Computed values

| formula | space group | system | method | remark | result | expt. |
|---|---|---|---|---|---|---|
| In4MgO8Zn | F-43m, No. 216 | -2.25% axial strain in the [111] direction | r2SCAN meta-GGA | - | lowest optical phonon at the zone centre (negative if imaginary) 79.52 cm⁻¹; mean lattice thermal conductivity at 300 K 18.89 W/(m K); lattice thermal conductivity across the c axis at 300 K 18.91 W/(m K); lattice thermal conductivity along the c axis at 300 K 18.84 W/(m K); mean lattice thermal conductivity at 300 K with a single isotope of each element 19.00 W/(m K) | - |
| L12 FePt3 | Pm-3m | +1.5% uniaxial strain along [110] | HSE06 hybrid DFT | not the ground state | lowest optical phonon at the zone centre (negative if imaginary) 106.7 cm⁻¹ | - |
| In3Al2P2As3 | Imm2 | +1.5% shear strain between [100] and [001] | MACE-MPA-0 (machine-learned potential) | - | lowest optical phonon at the zone centre (negative if imaginary) 50.40 cm⁻¹ | - |
| CdHgS7Zn5 | R3m, No. 160 | - | DFT (PBEsol) | - | lowest optical phonon at the zone centre (negative if imaginary) 23.04 cm⁻¹ | - |
| BiSBr | P21/m | - | rVV10 | - | lowest optical phonon at the zone centre (negative if imaginary) 38.32 cm⁻¹ | - |
| chalcopyrite CuInSe2 | I-42d | - | DFT (PBEsol) | - | lowest optical phonon at the zone centre (negative if imaginary) 56.34 cm⁻¹; mean lattice thermal conductivity at 300 K 7.608 W/(m K); lattice thermal conductivity across the c axis at 300 K 7.616 W/(m K); mean lattice thermal conductivity at 300 K with a single isotope of each element 7.671 W/(m K) | thermal conductivity = 0.086 W/(cm K) (273 K), thermal conductivity = 3.7 W/(m K) (298 K) |
| MgO6Sc2Si | R-3, No. 148 | - | DFT (PBEsol) | - | lowest optical phonon at the zone centre (negative if imaginary) 218.9 cm⁻¹; mean electronic relative permittivity 4.262; mean lattice thermal conductivity at 300 K 10.47 W/(m K); lattice thermal conductivity across the c axis at 300 K 11.11 W/(m K); lattice thermal conductivity along the c axis at 300 K 9.209 W/(m K); mean lattice thermal conductivity at 300 K with a single isotope of each element 10.51 W/(m K) | - |
| selenium (Se) | C2/m, No. 12 | under 4 GPa pressure | vdW-DF2 | - | lowest optical phonon at the zone centre (negative if imaginary) -113.8 cm⁻¹ | - |
| Ru3V2Zn | P4/mmm, No. 123 | -1.6% axial strain in the [001] direction | DFT (PBEsol) | - | lowest optical phonon at the zone centre (negative if imaginary) 121.7 cm⁻¹ | - |
| KMgSb | P63/mmc, No. 194 | - | PET-OMat-S (machine-learned potential) | - | lowest optical phonon at the zone centre (negative if imaginary) 41.01 cm⁻¹ | - |
| PdSiS3 | C2/m | -1.5% uniaxial strain along [010] | r2SCAN+rVV10 | - | lowest optical phonon at the zone centre (negative if imaginary) 52.55 cm⁻¹ | - |
| dicopper tin trisulfide (Cu2SnS3) | Imm2, No. 44 | biaxial ε∥ = -2%, (001) plane | MACE-MPA-0 (machine-learned potential) | - | lowest optical phonon at the zone centre (negative if imaginary) 66.28 cm⁻¹ | - |